{"compound": "rhombohedral dilead trioxide (Pb2O3)", "space_group": "R-3", "method": "HSE06", "E_f [eV/atom]": -0.88, "experiment": "Pb2O3 (P21/c): formation enthalpy = -491.7 kJ/mol (298 K)"}